DFT results

At the DFT-r2SCAN level, ordered Mg4.5Zn0.5Ga [P4/mmm] shows an interband ε2 (3 eV) of 6.8 and an interband ε2 (5 eV) of 1.1.
According to DFT-r2SCAN, Y4Au5In [P4/mmm] has an interband ε2 (3 eV) of 7.2 and an interband ε2 (5 eV) of 7.1.
According to DFT-r2SCAN, Sc3CSe2 [C2/m] has an interband ε2 (0.5 eV) of 3.4, an interband ε2 (0.75 eV) of 1.1, an interband ε2 (1 eV) of 0.81, an interband ε2 (1.25 eV) of 1.3, an interband ε2 (1.5 eV) of 2.0 and an interband ε2 (2 eV) of 2.8.
According to DFT-r2SCAN, Ba2Rh5Sb4 [Fmmm] has an interband ε2 (3 eV) of 8.6 and an interband ε2 (5 eV) of 6.9.
At the DFT-r2SCAN level, MgInSn2 [P4/mmm] shows an interband ε2 (3 eV) of 8.2 and an interband ε2 (5 eV) of 1.6.
According to DFT-r2SCAN, Ti5Si [P-62m] has an interband ε2 (3 eV) of 17 and an interband ε2 (5 eV) of 7.7.
At the DFT-r2SCAN level, Rb2Zn3ScF12 [R-3m] shows an interband ε2 (0.5 eV) of 8.4, an interband ε2 (0.75 eV) of 1.5, an interband ε2 (1 eV) of 0.14, an interband ε2 (1.25 eV) of 0.18, an interband ε2 (1.5 eV) of 0.39 and an interband ε2 (2 eV) of 0.56.
According to DFT-r2SCAN, Ca2PdGe2 [C2/m] has an interband ε2 (3 eV) of 11 and an interband ε2 (5 eV) of 6.7.
At the DFT-r2SCAN level, Ba2NiIrGa6 [R-3m] shows an interband ε2 (3 eV) of 15 and an interband ε2 (5 eV) of 6.2.
According to DFT-r2SCAN, TiCu3Au4 [Pmma] has an interband ε2 (3 eV) of 15 and an interband ε2 (5 eV) of 6.2.
According to DFT-r2SCAN, Sc16O15 [R-3m] has an interband ε2 (0.5 eV) of 138, an interband ε2 (0.75 eV) of 50, an interband ε2 (1 eV) of 25, an interband ε2 (1.25 eV) of 13, an interband ε2 (1.5 eV) of 6.7 and an interband ε2 (2 eV) of 3.0.
According to DFT-r2SCAN, ScHf2Pd3 [P4/mmm] has an interband ε2 (0.5 eV) of 67, an interband ε2 (0.75 eV) of 31, an interband ε2 (1 eV) of 19, an interband ε2 (1.25 eV) of 12, an interband ε2 (1.5 eV) of 10 and an interband ε2 (2 eV) of 6.7.